Simulation summary

| Formula | Case | Method | Remark | Electronic reaction energy ΔE_r [eV] | ΔG_rxn (200 °C, each gas at 1 bar) [eV] | ΔG_rxn (300 °C, each gas at 1 bar) [eV] | ΔG_rxn (400 °C, each gas at 1 bar) [eV] |
|---|---|---|---|---|---|---|---|
| the reaction TiI4(g) + 3/2 Si2H6(g) → TiSi2(s) + SiI4(g) + 9/2 H2(g) | - | r2SCAN+rVV10//rev-vdW-DF2 | this method missed its lab check, putting depositions too far uphill | -0.21 | -1.63 | -1.89 | -2.16 |
| reaction Ru(acac)3(g) + BH3(g) → Ru(s) + BH2OC(CH3)(CHC(CH3)(O))(g) + 1/5 CHCCHCO(g) + 2.433 CH3CHCH2(g) + 19/10 CO2(g) | acac: acetylacetonate | rev-vdW-DF2 | this method missed its lab check, putting depositions too far uphill | -1.13 | -4.06 | -4.64 | -5.21 |